Simulation summary

When Sr4Po3S (Pm-3m, #221) is calculated with PBEsol, the incompressibility is 35 GPa.
When magnesium lanthanum hafnium oxide (MgLa2HfO6) (P21/c, #14) is calculated with PBEsol, the incompressibility is 149 GPa.
We ran PBEsol on FrAgSnCl2F4 (C2) and found that its incompressibility is 15 GPa.
When Na3LiMn2Br4Cl4 (Pm, #6) is calculated with PBEsol, the incompressibility is 18 GPa.
When Li4SnO4 (Cmcm) is calculated with rigid-ion Morse (force field), the incompressibility is 96 GPa.
When intermetallic La5CoAu2 (Pbam, #55) is calculated with PBEsol, the incompressibility is 54 GPa.
When IrZnGa (P-62m) is calculated with PBEsol, the incompressibility is 175 GPa.
We ran PBEsol on intermetallic AgAu3In8 (P422, #89) and found that its incompressibility is 75 GPa.
We ran HSE06 on intermetallic Nb4Co3IrPb4 (P-43m, #215) and found that its incompressibility is 167 GPa.
We ran HSE06 on MgCd3Te3Se (R3m, #160) and found that its incompressibility is 41 GPa.
We ran LDA on Ti3Ge (Cmcm) and found that its incompressibility is 142 GPa.
We ran SevenNet-0 (machine-learned potential) on indium gallium aluminum arsenide (In2GaAl2As5) (C2, #5) and found that its incompressibility is 53 GPa.
When MgCd3Zn2Te4S2 (Cm, #8) is calculated with PET-OMat-S (machine-learned potential), the incompressibility is 42 GPa.
We ran rVV10 on Ag2WSe4 (I-42m) and found that its incompressibility is 25 GPa.
We ran PET-OMAD-S (machine-learned potential) on ordered Ta0.75Nb0.25C (Pm-3m, #221) and found that its incompressibility is 299 GPa.
We ran PET-OMat-S (machine-learned potential) on barium indium tin hydride (BaInSnH) (P3m1, #156) and found that its incompressibility is 32 GPa.